Simulation summary

r2SCAN+rVV10 predicts that NaSn₄S₈ [C2/m, monoclinic] has a density of 3.95 g/cm³, an energy above competing phases of 37 meV/atom, a cohesive energy of 3.63 eV/atom and a states at Fermi level of 0.24 per eV per atom.